Crystal, Symmetry, Theory, Result
Mn2Co2Pd2GaAl, P-4m2, DFT-r2SCAN, real part of the dielectric function at 633 nm 7.4; imaginary part of the dielectric function at 633 nm 22
BaNiS₂, No. 63, DFT-r2SCAN, mean Bader effective charge QB of Ba 1.50 e; mean Bader effective charge QB of Ni 0.51 e; mean Bader effective charge QB of S -1.00 e